At the ωB97M-V/SMD//B3LYP-D4 level, the third transition state in the aqueous cleavage of the Si-O bond of Si(OH)3-OHf(OH)3 (a cluster model of a silicate of Hf) by HF (3 further explicit waters, etchant at 1 mol/L, associative path; at this point: Si-O breaks) shows a Wiberg bond index (WBI) for the Si-O bond to the departing group of 0.12, an IAO atomic charge at the Si centre of 1.97 e and an IAO charge on the leaving O of -0.87 e.
According to ωB97M-V/SMD//B3LYP-D4, the first transition state in the aqueous cleavage of the Si-O bond of Si(OH)2-O in the ring Si(OH)2O(SiH2O) (a cluster model of strained SiO2) by HF2⁻ (3 further explicit waters, etchant at 1 mol/L, associative path; at this point: Si-F forms and H transfer) has a Wiberg bond index (WBI) for the Si-O bond to the departing group of 0.60, an IAO atomic charge at the Si centre of 1.90 e, an IAO charge on the leaving O of -1.06 e and a Wiberg index of the developing Si···F bond of 0.15.